Simulation summary

Si diffusion in bulk fcc Cu / RPBE (remark: the same calculation in r2SCAN missed its lab check) / activation energy for diffusion (including any defect formation energy) 1.56 eV
Al self-diffusion along the Σ13 (510)[001] symmetric tilt grain boundary in fcc Al / RPBE (remark: the same calculation in r2SCAN missed its lab check) / Q ∥ [001] (incl. any defect formation) 0.15 eV / Q ∥ [15̄0] (incl. any defect formation) 0.90 eV / change in diffusion activation energy from bulk to boundary (direction of lowest activation energy) -1.09 eV